reaction HCOOH* → HCO* + OH* on Rh(211) precovered with 1.7 (MeCp) per nm², 1.78 nm² cell; harmonic transition-state theory on optB88-vdW//rev-vdW-DF2 (remark: the same calculation in rev-vdW-DF2 missed its lab check on clean surfaces' barriers; the layer has a lower arrangement that the search missed; any barrier to entering the layer is left out); log10 of the reactive sticking coefficient at 300 °C, neglecting site blocking by the layer: 0.0
amorphous GaZnO_x (Ga/Zn = 5/1), O atom (bonded to 3 Ga; 2.90 Å from the defect) at an O vacancy (charge +2; the missing O was bonded to 3 Ga; nearest metals Ga at 1.9 Å, Ga at 2.6 Å, Ga at 2.8 Å, Ga at 3.0 Å and Ga at 3.0 Å); LAK on r2SCAN geometries (remark: such values missed their lab check; a learned potential made the glass; includes a lasting rearrangement of the glass); ¹⁷O quadrupole coupling constant (C_Q): 5.43 MHz